First-principles data

Q: What does r2SCAN+rVV10 give for hexagonal Ho(10-10) on top of orthorhombic InVO<sub>4</sub>(011)?
A: The d<sub>min</sub> (film–substrate) is 2.11 angstrom and the interface dipole barrier is -1.50 eV.